Task: estimate the r2SCAN result for Ti5Sn (P21/m).
Answer: D_calc 5.54 g cm⁻³, E_hull (compound itself excluded from the hull) 13 meV/atom, cohesive energy (E_coh) 4.66 eV/atom and total density of states (TDOS) at E_F 0.52 per eV per atom

Task: estimate the r2SCAN result for trigonal Hf₄NbSn₃ (P3̄1m).
Answer: D_calc 11.32 g cm⁻³, E_hull (compound itself excluded from the hull) -14 meV/atom, cohesive energy (E_coh) 5.63 eV/atom and total density of states (TDOS) at E_F 0.57 per eV per atom

Task: estimate the r²SCAN+rVV10 result for cubic Pb₇GeTe₈ (Fm3̄m).
Answer: D_calc 7.95 g cm⁻³, E_hull (compound itself excluded from the hull) 25 meV/atom and cohesive energy (E_coh) 3.28 eV/atom

Q: What does r2SCAN give for monoclinic Sr₂BeO₃ (C2/c)?
A: The D_calc is 4.38 g cm⁻³, the E_hull (compound itself excluded from the hull) is 83 meV/atom and the cohesive energy (E_coh) is 5.55 eV/atom.

Task: estimate the r2SCAN result for trigonal ZnHfN₂ (P3m1).
Answer: D_calc 9.37 g cm⁻³, E_hull (compound itself excluded from the hull) -69 meV/atom and cohesive energy (E_coh) 5.53 eV/atom

Q: What does r2SCAN give for Sr2PtH6 (Cmce)?
A: The D_calc is 5.75 g cm⁻³, the E_hull (compound itself excluded from the hull) is -30 meV/atom and the cohesive energy (E_coh) is 3.26 eV/atom.

Q: What does r2SCAN give for YCuSn2 (Cmcm)?
A: The D_calc is 7.11 g cm⁻³, the E_hull (compound itself excluded from the hull) is 116 meV/atom, the cohesive energy (E_coh) is 4.03 eV/atom and the total density of states (TDOS) at E_F is 0.31 per eV per atom.

Q: What does r2SCAN give for trigonal SrMg₂P₂ (P3̄m1)?
A: The D_calc is 2.83 g cm⁻³, the E_hull (compound itself excluded from the hull) is -126 meV/atom and the cohesive energy (E_coh) is 3.55 eV/atom.

Q: What does r2SCAN give for tetragonal Cr₂Rh₃ (I4/mmm)?
A: The D_calc is 10.13 g cm⁻³, the E_hull (compound itself excluded from the hull) is 24 meV/atom, the cohesive energy (E_coh) is 4.79 eV/atom and the total density of states (TDOS) at E_F is 1.01 per eV per atom.

Task: estimate the r2SCAN result for triclinic Fe₂N (P1̄).
Answer: D_calc 6.81 g cm⁻³, E_hull (compound itself excluded from the hull) 88 meV/atom, cohesive energy (E_coh) 4.73 eV/atom and total density of states (TDOS) at E_F 0.47 per eV per atom
Experiment gives Fe2N (phase not stated) a density of 7.08 g/cm³ (X-ray density).

Q: What does r2SCAN give for rhombohedral LuBi₃O₆ (R3̄)?
A: The D_calc is 8.83 g cm⁻³, the E_hull (compound itself excluded from the hull) is 67 meV/atom and the cohesive energy (E_coh) is 4.68 eV/atom.

Task: estimate the r2SCAN result for C14 NbCo₂.
Answer: D_calc 8.91 g cm⁻³, E_hull (compound itself excluded from the hull) 17 meV/atom, cohesive energy (E_coh) 5.36 eV/atom and total density of states (TDOS) at E_F 1.17 per eV per atom

Q: What does r2SCAN give for hexagonal HgTi₃N₂ (P6₃/mmc)?
A: The D_calc is 8.17 g cm⁻³, the E_hull (compound itself excluded from the hull) is 17 meV/atom, the cohesive energy (E_coh) is 5.42 eV/atom and the total density of states (TDOS) at E_F is 0.26 per eV per atom.

Q: What does r2SCAN give for Ti3WMo2B4 (Amm2)?
A: The D_calc is 8.22 g cm⁻³, the E_hull (compound itself excluded from the hull) is 9 meV/atom, the cohesive energy (E_coh) is 6.52 eV/atom and the total density of states (TDOS) at E_F is 0.26 per eV per atom.

Q: What does r²SCAN+U give for Ti2GeO6 (Ibam)?
A: The D_calc is 2.79 g cm⁻³ and the E_hull (compound itself excluded from the hull) is 130 meV/atom.

Q: What does r2SCAN give for monoclinic Y₂Hf₂N₃ (C2/m)?
A: The D_calc is 9.03 g cm⁻³, the E_hull (compound itself excluded from the hull) is 45 meV/atom, the cohesive energy (E_coh) is 6.72 eV/atom and the total density of states (TDOS) at E_F is 0.29 per eV per atom.

Q: What does r²SCAN+rVV10 give for trigonal CsPr(TeO₃)₂ (P3̄m1)?
A: The D_calc is 4.03 g cm⁻³.

Task: estimate the r²SCAN+U result for monoclinic Ti₂V₂O₇ (C2/m).
Answer: D_calc 3.86 g cm⁻³ and E_hull (compound itself excluded from the hull) 89 meV/atom

Task: estimate the r2SCAN result for triclinic AgGaGeS₄ (P1).
Answer: D_calc 3.90 g cm⁻³, E_hull (compound itself excluded from the hull) 14 meV/atom and cohesive energy (E_coh) 3.58 eV/atom
Experimentally, AgGaGeS4 (orthorhombic, Fdd2) has a density of 3.9726 g/cm³ (X-ray density).

Task: estimate the r2SCAN result for Ba2Sb2O7 (Imma).
Answer: D_calc 6.42 g cm⁻³, E_hull (compound itself excluded from the hull) 19 meV/atom and cohesive energy (E_coh) 4.88 eV/atom

Q: What does r2SCAN give for TaRu2 (Pnma)?
A: The D_calc is 14.11 g cm⁻³, the E_hull (compound itself excluded from the hull) is 41 meV/atom, the cohesive energy (E_coh) is 7.17 eV/atom and the total density of states (TDOS) at E_F is 0.62 per eV per atom.

Task: estimate the r²SCAN+rVV10 result for orthorhombic MgZn₂S₃ (Cmc2₁).
Answer: D_calc 3.41 g cm⁻³, E_hull (compound itself excluded from the hull) 28 meV/atom and cohesive energy (E_coh) 3.59 eV/atom

Task: estimate the r2SCAN result for monoclinic KYMnWO₆ (P2₁).
Answer: D_calc 6.16 g cm⁻³, E_hull (compound itself excluded from the hull) 20 meV/atom and cohesive energy (E_coh) 6.01 eV/atom

Q: What does optB86b-vdW give for monoclinic Ta₂Te₃ (C2/m)?
A: The D_calc is 9.44 g cm⁻³, the E_hull (compound itself excluded from the hull) is -11 meV/atom and the total density of states (TDOS) at E_F is 0.48 per eV per atom.